First-principles data

monoclinic AgLi₄F₅ (space group C2/m, No. 12); AFQMC on cohesion (against r2SCAN); change in cohesive energy on going from DFT to auxiliary-field QMC: 0.01 eV/atom
rhombohedral NiB₄ (space group R-3m, No. 166); r²SCAN; mass density: 4.65 g/cc; energy above the convex hull of competing phases: 65 meV per atom; cohesive energy: 5.92 eV/atom; total density of states (TDOS) at E_F: 0.16 per eV per atom
monoclinic Pd₃Cs₂ (space group C2/m, No. 12); r²SCAN; heat of formation: -0.06 eV/atom
rhombohedral BaNi₂As₂O₈ (space group R-3, No. 148); r2SCAN+DMFT at 600 K, paramagnetic; largest single-axis instantaneous local moment from dynamical mean-field theory: 1.91 μB; maximum persistent local moment μ_loc (one Cartesian component, paramagnetic DMFT): 1.88 μB; DMFT band gap in the paramagnetic phase: 4.91 eV
tetragonal Al₄RhLi₃ (space group I4/mmm, No. 139); r2SCAN, harmonic; lowest zone-center optical phonon frequency from r2SCAN (imaginary modes shown as negative): 134 cm⁻¹; highest zone-centre mode frequency from r²SCAN, neglecting LO–TO splitting: 468 cm⁻¹; DFT (r2SCAN) frequency of the lowest-lying period-doubling lattice mode (imaginary taken as negative): 47 cm⁻¹; max. imag. phonon freq. (r2SCAN, listed as negative, 0 if none): 0 cm⁻¹; maximum phonon frequency (r2SCAN): 485 cm⁻¹; average phonon frequency (r2SCAN): 293 cm⁻¹
ZrNi2ZnAl4 (space group I4/mmm); r²SCAN; mean atomic volume: 14.4 Å³/atom
hexagonal SnHgSr (space group P6₃mc, No. 186); r2SCAN+rVV10; net spin moment: 0.00 μB/atom
rhombohedral Zn₂PdLi₆ (space group R-3m, No. 166); r²SCAN; heat of formation: -0.21 eV/atom